{"compound": "monoclinic HfO2", "system": "N_{O} center, in its lowest form at each charge", "method": "DFT-r2SCAN", "remark": "the supercell may bias an open shell's anisotropy; not checked against measurements", "lowest principal value of the elastic dipole (positive if it expands the crystal) (charge +4, Fermi level at the valence band top) [eV]": 3.0, "middle principal value of the elastic dipole (positive if it expands the crystal) (charge +4, Fermi level at the valence band top) [eV]": 13.5, "highest principal value of the elastic dipole (positive if it expands the crystal) (charge +4, Fermi level at the valence band top) [eV]": 17.5}
{"compound": "β-Ga2O3", "space_group": "C2/m", "system": "Mg_{i} center, in the lowest form on its migration path", "method": "DFT-r2SCAN", "remark": "a rival form or path lies close; not checked against measurements", "lowest principal value of the elastic dipole (positive if it expands the crystal) (charge +2, Fermi level at the valence band top) [eV]": 12.5, "middle principal value of the elastic dipole (positive if it expands the crystal) (charge +2, Fermi level at the valence band top) [eV]": 19.4, "highest principal value of the elastic dipole (positive if it expands the crystal) (charge +2, Fermi level at the valence band top) [eV]": 20.6}